Task: estimate the LAK on r²SCAN geometries result for an In atom (neighbours O at 2.03, 2.07, 2.11, 2.32 and 2.49 Å; nearest metal Zn at 3.14 Å; 4.53 Å from the defect) at an O vacancy (charge +1; the missing O was bonded to 1 In and 2 Zn; nearest metals Zn at 1.7 Å, In at 1.9 Å, Zn at 2.3 Å, In at 3.3 Å and Zn at 3.3 Å) in amorphous InGaZnO4 cooled from the melt at 270 K/ps (remark: a learned potential made the glass; it may ionize in a larger cell; this form is never the stable one in HSE06).
Answer: s-orbital spin population in the atom's PAW sphere 0.002 electrons, p spin population ρ_p inside the atom's PAW sphere 0.000 electrons and d-projected spin population within the atomic PAW sphere 0.000 electrons

Task: estimate the r2SCAN result for an In atom (neighbours O at 2.07, 2.10, 2.13, 2.19, 2.20 and 2.30 Å; nearest metal In at 3.17 Å; 2.67 Å from the defect) at interstitial H (charge 0; as H on metal; nearest metals Ga at 1.9 Å, Ga at 2.5 Å, In at 2.7 Å, Ga at 2.7 Å and In at 2.7 Å) in amorphous oxide of In and Ga in the atomic ratio 1:1 (remark: a learned potential made the glass; this form is never the stable one in HSE06).
Answer: s-orbital spin population in the atom's PAW sphere -0.002 electrons, p spin population ρ_p inside the atom's PAW sphere -0.002 electrons and d-projected spin population within the atomic PAW sphere 0.001 electrons

Q: What does LAK on r²SCAN geometries give for an In atom (neighbours O at 2.11, 2.13, 2.15, 2.21 and 2.30 Å; nearest metal Ga at 3.04 Å; 2.28 Å from the defect) at an O vacancy (charge +1; the missing O was bonded to 2 In and 2 Zn; nearest metals In at 2.1 Å, Zn at 2.2 Å, In at 2.3 Å, Zn at 2.5 Å and Zn at 3.5 Å) in amorphous In-Ga-Zn-O (In:Ga:Zn = 2:1:1) (remark: a learned potential made the glass; it may ionize in a larger cell; this form is never the stable one in HSE06)?
A: The s-orbital spin population in the atom's PAW sphere is 0.024 electrons, the p spin population ρ_p inside the atom's PAW sphere is 0.015 electrons and the d-projected spin population within the atomic PAW sphere is 0.006 electrons.

Task: estimate the r2SCAN result for an H atom (neighbours Zn at 1.65 Å (which has 3 O), Zn at 1.68 Å (3 O); nearest O at 2.71 and 2.74 Å) at an O vacancy holding two H (charge +1; as two H on metals; the missing O was bonded to 4 Zn; nearest metals Zn at 1.8 Å, Zn at 1.9 Å, Zn at 2.3 Å, Zn at 2.4 Å and Zn at 3.1 Å) in amorphous oxide of In and Zn in the atomic ratio 1:5 (remark: a learned potential made the glass; the structure isn't a minimum in HSE06; this form is never the stable one in HSE06).
Answer: s-orbital spin population in the atom's PAW sphere 0.001 electrons

Q: What does LAK on r²SCAN geometries give for an O atom (neighbours Ga at 1.82 Å (which has 4 O), In at 2.11 Å (5 O), In at 2.14 Å (4 O); 3.98 Å from the defect) at an O vacancy holding one H (charge 0; as H on metal; the missing O was bonded to 1 In, 1 Ga and 1 Zn; nearest metals Ga at 1.8 Å, In at 2.1 Å, Zn at 2.5 Å, Ga at 2.9 Å and Zn at 3.1 Å) in amorphous In-Ga-Zn-O (In:Ga:Zn = 1:2:1) (remark: a learned potential made the glass; it may ionize in a larger cell; this form is never the stable one in HSE06)?
A: The s-orbital spin population in the atom's PAW sphere is 0.011 electrons and the p spin population ρ_p inside the atom's PAW sphere is 0.044 electrons.

Q: What does r2SCAN give for an In atom (neighbours O at 2.02, 2.11, 2.13, 2.17 and 2.45 Å; nearest metal In at 3.24 Å; 4.25 Å from the defect) at an O vacancy (charge +1; the missing O was bonded to 2 In and 1 Ga; nearest metals Ga at 1.9 Å, In at 2.2 Å, In at 2.6 Å, In at 3.5 Å and In at 3.7 Å) in amorphous In-Ga-Zn oxide (In:Ga:Zn = 3:1:1) (remark: a learned potential made the glass; it may ionize in a larger cell; this form is never the stable one in HSE06)?
A: The s-orbital spin population in the atom's PAW sphere is 0.013 electrons, the p spin population ρ_p inside the atom's PAW sphere is 0.004 electrons and the d-projected spin population within the atomic PAW sphere is 0.001 electrons.

Task: estimate the r2SCAN result for a Ga atom (neighbours O at 1.85, 1.87, 1.93 and 1.96 Å; nearest metal Ga at 2.85 Å; 2.28 Å from the defect) at an O vacancy holding one H (charge 0; as H on metal; the missing O was bonded to 3 Ga; nearest metals Ga at 1.7 Å, Ga at 2.2 Å, Ga at 2.3 Å, Zn at 3.2 Å and Ga at 3.5 Å) in amorphous Ga-Zn oxide (Ga:Zn = 5:1) (remark: a learned potential made the glass; this form is never the stable one in HSE06).
Answer: s-orbital spin population in the atom's PAW sphere 0.015 electrons, p spin population ρ_p inside the atom's PAW sphere 0.023 electrons and d-projected spin population within the atomic PAW sphere 0.012 electrons

Task: estimate the r2SCAN result for a Ga atom (neighbours O at 1.86, 1.86, 1.95 and 1.98 Å; nearest metal Ga at 2.81 Å; 1.9 Å from the defect) at an O vacancy (charge +1; the missing O was bonded to 3 Ga; nearest metals Ga at 1.8 Å, Ga at 1.9 Å, Ga at 2.7 Å, Ga at 3.4 Å and Zn at 3.4 Å) in amorphous oxide of Ga and Zn in the atomic ratio 2:1 (remark: a learned potential made the glass; this form is never the stable one in HSE06).
Answer: s-orbital spin population in the atom's PAW sphere 0.057 electrons, p spin population ρ_p inside the atom's PAW sphere 0.049 electrons and d-projected spin population within the atomic PAW sphere 0.011 electrons

Task: estimate the HSE06 on r²SCAN geometries result for a Zn atom (neighbours O at 1.94, 1.97, 1.98 and 2.07 Å; nearest metal Zn at 2.77 Å; 4.98 Å from the defect) at an O vacancy (charge +1; the missing O was bonded to 1 Ga and 2 Zn; nearest metals Ga at 1.9 Å, Zn at 2.1 Å, Zn at 2.5 Å, Zn at 3.2 Å and Ga at 3.3 Å) in amorphous In-Ga-Zn oxide (In:Ga:Zn = 1:1:2) (remark: a learned potential made the glass; this form is never the stable one in HSE06).
Answer: s-orbital spin population in the atom's PAW sphere 0.002 electrons, p spin population ρ_p inside the atom's PAW sphere 0.002 electrons and d-projected spin population within the atomic PAW sphere 0.002 electrons

Q: What does HSE06 on r²SCAN geometries give for an In atom (neighbours O at 2.09, 2.14, 2.19, 2.22, 2.23 and 2.25 Å; nearest metal Zn at 3.00 Å; 5.55 Å from the defect) at an O vacancy (charge +1; the missing O was bonded to 2 In and 2 Zn; nearest metals Zn at 2.0 Å, In at 2.0 Å, In at 2.1 Å, Zn at 2.2 Å and Zn at 3.1 Å) in amorphous In-Ga-Zn oxide (In:Ga:Zn = 5:1:6) (remark: a learned potential made the glass; it may ionize in a larger cell; this form is never the stable one in HSE06)?
A: The s-orbital spin population in the atom's PAW sphere is 0.002 electrons, the p spin population ρ_p inside the atom's PAW sphere is 0.001 electrons and the d-projected spin population within the atomic PAW sphere is 0.000 electrons.

Q: What does HSE06 on r²SCAN geometries give for an O atom (neighbours Zn at 1.93 Å (which has 4 O), Zn at 1.96 Å (4 O), In at 2.05 Å (4 O); 3.01 Å from the defect) with the most spin in its sphere at an O vacancy (charge +1; the missing O was bonded to 1 In and 2 Zn; nearest metals Zn at 1.9 Å, Zn at 1.9 Å, In at 2.1 Å, Zn at 3.3 Å and Zn at 3.4 Å) in amorphous oxide of In and Zn in the atomic ratio 1:2 (remark: a learned potential made the glass; this form is never the stable one in HSE06)?
A: The s-orbital spin population in the atom's PAW sphere is 0.007 electrons and the p spin population ρ_p inside the atom's PAW sphere is 0.075 electrons.

Q: What does LAK on r²SCAN geometries give for an O atom (neighbours Ga at 1.83 Å (which has 4 O), Ga at 1.84 Å (4 O), Ga at 1.89 Å (3 O); 2.89 Å from the defect) at an O vacancy (charge +1; the missing O was bonded to 3 Ga; nearest metals Ga at 1.8 Å, Ga at 1.8 Å, Ga at 2.8 Å, Ga at 3.1 Å and Ga at 3.6 Å) in amorphous Ga2O3 (a-Ga2O3) (remark: a learned potential made the glass; this form is never the stable one in HSE06)?
A: The s-orbital spin population in the atom's PAW sphere is 0.009 electrons and the p spin population ρ_p inside the atom's PAW sphere is 0.048 electrons.